First-principles data

the reaction CH2CO* + O* → CHCO* + OH* on Pt(111) by harmonic transition-state theory on r2SCAN+rVV10//rev-vdW-DF2 (remark: the same calculation in rev-vdW-DF2 missed its lab check on barriers) -> log10 of the forward rate constant in s⁻¹ at 200 °C, per site at unit coverages -0.2, log10 of the forward rate constant in s⁻¹ at 300 °C, per site at unit coverages 2.1, log10 of the forward rate constant in s⁻¹ at 400 °C, per site at unit coverages 3.8, log10 k_b (s⁻¹ per site, unit coverages) at 300 °C 1.8